formula & symmetry & case & theory & remark & result \\
\hline
wurtzite ZnO(101̄0) face after fluorination to 11.9 F atoms per nm² & - & O atom (bonded to H and C, and to Zn of the surface; donating an H bond to O) of intact adsorbed EtOH, coverage 0.75 × 10¹⁴ cm⁻² & r2SCAN on r2SCAN+rVV10 geometries & the surface is metastable, as it has a lower form & initial-state Bader charge of O (no core hole) -1.24 e; O Bader charge (core-hole state, incl. hole charge) -0.76 e; number of electrons gained by the adsorbate on core-hole formation from Bader analysis, which overestimates the charge transfer 0.21 \\
monoclinic HfO₂ & P2₁/c & nitrogen–titanium complex (Nᵢ–Ti_Hf), O site (3 × Hf, 2.04–2.14 Å), q = -1 & r²SCAN & - & net atomic charge from Bader analysis for one O atom 3.7 Å from the center of the defect -1.29 e; net atomic charge from Bader analysis for one Hf atom 4.7 Å from the center of the defect 2.64 e \\
HfZrO₄ (hafnium zirconium oxide) & Pc & yttrium–lanthanum complex (Y_Zr–La_Hf), polar orthorhombic phase, alternating Hf/Zr (001) layers, charge state 0 & r²SCAN & - & net atomic charge from Bader analysis for one O atom 1.3 Å from the center of the defect -1.33 e; net atomic charge from Bader analysis for one O atom 1.6 Å from the center of the defect -1.35 e; net atomic charge from Bader analysis for one O atom 2.5 Å from the center of the defect -1.30 e; net atomic charge from Bader analysis for one O atom 2.8 Å from the center of the defect -1.35 e; net atomic charge from Bader analysis for one O atom 2.9 Å from the center of the defect -1.34 e; net atomic charge from Bader analysis for one O atom 3.0 Å from the center of the defect -1.36 e \\
hydroxyl-covered monoclinic ZrO₂(1̄11) with a bridging OH density of 4.5 × 10¹⁴ cm⁻² & - & surface O atom (bonded to 3 Zr, and to Zn of the adsorbate; 1.2 Å below the adsorbate-free surface's top heavy atom) beside intact adsorbed ZnEt2, coverage 0.75 × 10¹⁴ cm⁻² & r2SCAN on r2SCAN+rVV10 geometries & a bond of the surface opens & initial-state Bader charge of O (no core hole) -1.33 e; O Bader charge (core-hole state, incl. hole charge) -0.84 e \\
clean hexagonal La₂O₃(0001) & - & O atom (bonded to Ru) of intact adsorbed RuO4, coverage 0.83 × 10¹⁴ cm⁻² & r2SCAN on r2SCAN+rVV10 geometries & - & initial-state Bader charge of O (no core hole) -0.53 e \\
β-Si3N4(0001) with 6.0 OH and 6.0 NH per nm² & - & surface O atom (bonded to Si, and to Hf of the adsorbate; 0.2 Å above the adsorbate-free surface's top heavy atom) beside reacted HfCp(NMe2)3 (turned into C11H24HfN3 (with H from the slab, on O)), coverage 0.67 per nm² & r2SCAN on r2SCAN+rVV10 geometries & the surface is metastable, as it has a lower form; other products may be lower & initial-state Bader charge of O (no core hole) -1.54 e; O Bader charge (core-hole state, incl. hole charge) -0.89 e \\
SiO₂(101) (α-cristobalite, single SiOH: 4.9 nm⁻²) & - & surface O atom (bonded to Si, and to Mn of the adsorbate; 0.4 Å below the adsorbate-free surface's top heavy atom) beside the adsorbed product of the step O-Mn(EtCp)* + HCOOH → O-Mn(O2CH)* + EtCpH (earlier: Mn(EtCp)2 binds at O-H and loses EtCp as EtCpH), coverage 0.61 × 10¹⁴ cm⁻² & r2SCAN on r2SCAN+rVV10 geometries & the product may have lower forms & initial-state Bader charge of O (no core hole) -1.51 e; O Bader charge (core-hole state, incl. hole charge) -0.85 e \\
hydroxylated α-Al2O3(0001), with 15.3 bridging OH per nm² & - & surface O atom (bonded to H and 2 Al, and to In of the adsorbate; donating 2 H bonds to O; level with the adsorbate-free surface's top heavy atom; one of 3 alike) beside intact adsorbed InI3, coverage 0.73 per nm² & r2SCAN on r2SCAN+rVV10 geometries & - & initial-state Bader charge of O (no core hole) -1.49 e; O Bader charge (core-hole state, incl. hole charge) -0.93 e; initial-state ΔBE(O 1s) range across like atoms (max − min) 0.13 eV \\
monoclinic Ga₂O₃ & - & hydrogen–indium complex (Hᵢ–In_Ga), Ga site (6 × O, 1.94–2.07 Å), q = +1 & r²SCAN & - & net atomic charge from Bader analysis for one O atom 0.9 Å from the center of the defect -1.33 e; net atomic charge from Bader analysis for one O atom 2.3 Å from the center of the defect -1.31 e; net atomic charge from Bader analysis for one Ga atom 2.4 Å from the center of the defect 2.00 e; net atomic charge from Bader analysis for one O atom 2.4 Å from the center of the defect -1.30 e; net atomic charge from Bader analysis for one Ga atom 2.6 Å from the center of the defect 1.91 e; net atomic charge from Bader analysis for one O atom 2.7 Å from the center of the defect -1.29 e \\
bare (110) face of In₀.₅Ga₀.₅As & - & O atom (bonded to Mo, and to Ga of the surface) of intact adsorbed MoO2Cl2, coverage 0.69 × 10¹⁴ cm⁻² & r2SCAN on r2SCAN+rVV10 geometries & the alloy is an ordered stand-in; less sure, as electrons probably drifted into a level that the hole pulls down & O Bader charge (core-hole state, incl. hole charge) -0.67 e; number of electrons gained by the adsorbate on core-hole formation from Bader analysis, which overestimates the charge transfer 0.55 \\